Computed values

Formula, Space group, Case, Method, Remark, Magnetization M [μB per atom]
Co3Pt5, P4/mmm, -, HSE06, "doubtful: the cells may be in different spin or electronic states, so their differences needn't come from the stated change", 0.99
CaCoPdGe2, "I-4m2, tetragonal", "(100)-oriented surface, 8.1 Å thick layer", GGA-PBEsol, -, 0.00
PdPt2Ni5, "Cmmm, orthorhombic", -, r²SCAN, -, 0.65
NbCo5, "Cmmm, orthorhombic", "(100)-oriented surface, 5.3 Å thick layer", r²SCAN, -, 1.27
Ir2NiO6, P42/mnm, "(001) surface, 13.9 Å film", HISS, -, 0.37
CoPd2, "I4/mmm, tetragonal", "(001)-oriented surface, 11.1 Å thick layer", GGA-PBEsol, -, 0.90
MnPdS2, R-3m, -, GGA-PBEsol, doubtful: it relaxed to a cell whose proportions differ from the given one's by over 8%, 0.49
RuCo4Ni2, "I4mm, tetragonal", "(100)-oriented surface, 6.3 Å thick layer", rVV10, "doubtful: the cells may differ in a second way, such as a distortion that only some of them made, so their differences needn't come from the stated change", 1.17
Ni4Co3In3, P2/m, -, HSE06, -, 0.78
Y2NiF8, "C2/m, monoclinic", -, HSE06, -, 0.18
Co4Pd, "P-3m1, trigonal", -, BEEF-vdW, -, 1.40
Co2Ni5Ir, "I4/mmm, tetragonal", -, GGA-PBEsol, -, 0.95
NdRh2B2C, "I4/mmm, tetragonal", -, PBEsol+U, -, 0.54
RhPdNiAl, F-43m, -, TM, -, 0.24
Li2UBr6, P-31c, -, HLE17, not the ground state, 0.22
Fe2Nb2O7, C2/m, "(010) surface, 12.1 Å film", HSEsol, -, 0.73